Ti2Si3C5 [P3m1] by r²SCAN (remark: doubtful) => direction-averaged hole mass m_h (harmonic mean) 1.948 mₑ
M'-YTaO4 [P2/c], -2.25% biaxial strain in the (001) plane by GGA-PBEsol => direction-averaged hole mass m_h (harmonic mean) 1.820 mₑ, energy relative to the unstrained structure 12.00 meV atom⁻¹, mean in-plane stress σ_∥ (positive = tensile) -7.019 GPa
GaN3ScY [No. 156] by r²SCAN => direction-averaged hole mass m_h (harmonic mean) 0.677 mₑ
Cs2Tl2Br3Cl3 [Fmm2], +0.8% uniaxial strain along [010] by r2SCAN+D4 (remark: doubtful) => direction-averaged hole mass m_h (harmonic mean) 0.559 mₑ
Cs2TaNbO6 [Fm-3m] by GGA-PBE (remark: doubtful) => direction-averaged hole mass m_h (harmonic mean) 0.570 mₑ
Cs2AgAlF6 [Fm-3m] by DFT-LDA (remark: doubtful) => direction-averaged hole mass m_h (harmonic mean) 5.895 mₑ
GeIn2O7Si [No. 8] by PBE+rVV10L => direction-averaged hole mass m_h (harmonic mean) 1.978 mₑ
KMgN2Y [No. 115] by revPBE+SOC (remark: doubtful) => direction-averaged hole mass m_h (harmonic mean) 2.583 mₑ